DFT results

Calculations on a neutral Sn vacancy (site 1 of 3) in SrNb₆Sn₆ in P6/mmm, No. 191 (26-atom cell) with r2SCAN-L yield a density of states within about 0.4 eV of the Fermi energy of 0.758 states/eV per atom. With r2SCAN+SOC, we obtain for Pd substituting for Ru in YRuSi in P4/nmm, No. 129 (1 in 8) a density of states within about 0.4 eV of the Fermi energy of 0.556 states/eV per atom.